Computed values

According to r²SCAN+rVV10, Rb4BaU3O12 (Fmm2) (no spin) has a ΔE$_f$ of -3.00 eV per atom.

At the r²SCAN+U level, Co3Sc2F15 (P2/m) shows a ΔE$_f$ of -2.96 eV per atom.

At the r²SCAN level, UFeSi2 (Pnma) shows a ΔE$_f$ of -0.44 eV per atom.

According to r²SCAN, orthorhombic ZnBeSi$_2$O$_6$ (C222, orthorhombic) has a ΔE$_f$ of -2.72 eV per atom.

According to r²SCAN+U, monoclinic Li$_2$NiAlO$_4$ (P2/c, monoclinic) has a ΔE$_f$ of -2.27 eV per atom.

According to r²SCAN+rVV10, rhombohedral Rb$_2$KAuSe$_2$ (R3m, rhombohedral) has a ΔE$_f$ of -1.07 eV per atom.

At the r²SCAN level, tetragonal NaCa$_9$ (P4/mmm, tetragonal) shows a ΔE$_f$ of 0.01 eV per atom.

At the r²SCAN level, orthorhombic YMnAsN (Pmmn, orthorhombic) shows a ΔE$_f$ of -0.88 eV per atom.